SG4 gives the (100) surface of Sr2Ga3 (Fdd2) (13.0 Å film) (remark: doubtful: it includes the strain energy of another functional's geometry) a surface energy of 0.78 J/m2.

vdW-DF2 predicts that the (11-20) surface of Ti2AgCu3 (P3m1) (4.0 Å film) (remark: doubtful: it includes the strain energy of another functional's geometry) has a surface energy of 0.94 J/m2.

SevenNet-0 (machine-learned potential) predicts that a rhombohedral V2NbC2(11-20) slab (No. 166) (film 9.0 angstroms in thickness) has a surface energy of 2.81 J/m2.

Experiment gives Pd (fcc, Fm-3m) a mean surface energy of 2.1 J/m². MS1 gives the (0001) surface of Pd (R-3m) (4.5 Å film) a surface energy of 1.41 J/m2.

r²SCAN+rVV10 predicts that the (001) surface of FeRh2Al8 (Immm) (16.0 Å film) (remark: not the ground state; doubtful: it includes the strain energy of another functional's geometry) has a surface energy of 2.03 J/m2.

DFT (PBEsol) predicts that the (101) surface of PtAuSn4 (P4/mmm) (11.4 Å film) has a surface energy of 0.54 J/m2.

r²SCAN+D3(BJ) predicts that a rhombohedral RhKSe2(11-20) slab (No. 160) (film 3.8 angstroms in thickness) has a surface energy of 0.69 J/m2.

r²SCAN+SOC predicts that a rhombohedral Ti2GeN(11-20) slab (No. 166) (film 9.0 angstroms in thickness) has a surface energy of 1.84 J/m2.